When S substituting for Al at the Σ3 (112)[1-10] symmetric tilt grain boundary in RhAl with the CsCl structure (solute coverage of one atom per 0.87 nm²) is calculated with RPBE (remark: not checked against measurements), the E_seg,min (from a substitutional site in bulk RhAl, negative if bound) is -1.10 eV. We ran PBE0-D3(BJ)/SMD//B3LYP-D4 with no outer waters and a literature proton hydration energy on [Cr(NH3)4(H2O)2]3+ = [Cr(NH3)4(OH)(H2O)]2+ + H+ (aqueous) (remark: the same calculation in ωB97M-V/SMD missed its lab check; the method's mean absolute error on like measurements is 4.1 log units) and found that its pK_a at 25 °C is 1.7. We ran DFT (r2SCAN) on an In atom (bonded to 6 O at 2.10 to 2.46 Å) in amorphous In-Ga-Zn oxide (In:Ga:Zn = 10:1:1) (defect-free, quenched sample 1) (remark: such values missed their lab check, which had only other elements; a learned potential made the glass; the sign means little, as η is near 1) and found that its C_Q(¹¹⁵In) is 188 MHz and its quadrupolar asymmetry is 0.92. When the gas-phase dissociative electron attachment e⁻ + OsOF4 → OsF4⁻ + O is calculated with PBE0-D3(BJ)//ωB97X-D3(BJ) (remark: not checked against measurements), the 0 K thermochemical threshold energy is 0.77 eV. When one Ir atom on suspended single-layer h-BN with a double vacancy is calculated with RPBE on r2SCAN+rVV10 geometries (remark: not checked against measurements; leaving the opening costs more), the through-plane migration barrier across the sheet from the landing site is 0.81 eV. When perovskite-structured SrTiO3 ((001) film at +3% biaxial strain, space group Ima2) is calculated with r2SCAN+rVV10 (remark: not checked against measurements), the average Sr–ligand bond length is 2.752 angstrom, the d_min of Sr bonds is 2.634 angstrom, the CN_eff(Sr) is 11.0, the maximum deviation of strontium from its ideal crystallographic position is 0.17 angstrom, the average Ti–ligand bond length is 1.932 angstrom and the d_min of Ti bonds is 1.861 angstrom. We ran hybrid DFT (HSE06) on a boron atom occupying an oxygen lattice site in YAG (yttrium aluminum garnet) (space group Ia-3d) (remark: this charge state isn't settled) and found that its minimum B–O interatomic distance in charge state +5 is 1.45 angstrom, its off-center distance of the B dopant, charge state +5 is 2.40 angstrom, its minimum B–O interatomic distance in charge state +3 is 1.47 angstrom, its off-center distance of the B dopant, charge state +3 is 1.61 angstrom, its minimum B–O interatomic distance in charge state +2 is 1.52 angstrom and its off-center distance of the B dopant, charge state +2 is 1.27 angstrom. We ran rev-vdW-DF2 + harmonic transition-state theory on outward carbon transport at the (110)-oriented niobium surface (carbon at 1.6 atoms per nm², moving from its lowest energy minimum at depths of 2.15 to 4.3 Å to its lowest at depths up to 2.15 Å) and found that its decadic logarithm of the 200 °C rate coefficient in s⁻¹ is -5.4, its decadic logarithm of the 300 °C rate coefficient in s⁻¹ is -2.2 and its decadic logarithm of the 400 °C rate coefficient in s⁻¹ is 0.1. When a surface Si atom (bonded to 2 F and 2 O; 1.5 Å below the surface's top heavy atom) of SiO2 (amorphous, 4.1 surface F per nm²) is calculated with r2SCAN ΔSCF on r2SCAN+rVV10 geometries (remark: its lab check passed, but had no case like this; one small patch, and a learned potential made the glass; the surface is metastable, as it has a lower form), the Si 2p3/2 ionization potential (IP, relative to vacuum, aligned to one experimental line) is 110.30 eV, the silicon 2p3/2 core-electron binding energy shift (ΔCEBE) from the same level in the substrate is 0.79 eV, the Si 2p3/2 BE shift from the substrate line (initial-state part only) is 0.28 eV and the ΔBE_final(Si 2p3/2) vs. substrate peak is 0.51 eV. When an In atom (neighbours O at 2.10, 2.10, 2.19, 2.20, 2.23 and 2.31 Å; nearest metal Ga at 3.04 Å; 4.02 Å from the defect) at an O vacancy (charge +1; the missing O was bonded to 2 Ga and 1 Zn; nearest metals Ga at 1.6 Å, Ga at 1.9 Å, Zn at 2.1 Å, Zn at 3.0 Å and In at 3.2 Å) in amorphous oxide with a metal composition of In:Ga:Zn = 2:1:2 is calculated with LAK on r2SCAN geometries (remark: not checked against measurements; a learned potential made the glass; the isotropic part lacks core polarization; this form is never the stable one in HSE06), the ¹¹⁵In Fermi contact hyperfine coupling is 19.4 MHz, the principal ¹¹⁵In hyperfine coupling constant of least magnitude is 18.4 MHz, the middle eigenvalue of the In-115 hyperfine matrix (ordered by magnitude) is 19.2 MHz and the principal hyperfine parameter A_ii of ¹¹⁵In (largest in magnitude) is 20.6 MHz. When an O atom (bonded to 3 Al at 1.80 to 2.02 Å and 1 Ti at 2.10 Å; 2.0 Å into the amorphous Al2O3 from the electrode's outer plane) in a stack of amorphous Al2O3 between TiN(001) electrodes is calculated with PBEsol ΔSCF on r2SCAN geometries (remark: atoms' shifts narrowly missed their lab check; one small model of the interface; the stack has a lower, rebuilt form; the oxide's binding energies are probably too high), the O 1s XPS peak position in binding energy (E_F = 0, calibrated to one measured peak) is 531.81 eV. We ran DFT-PBEsol on a suspended 1.25 nm diameter [111]-oriented nanowire of platinum (space group Fm-3m) (55 atoms per unit cell) and found that its DOS at E_F is 2.03 states/(eV atom).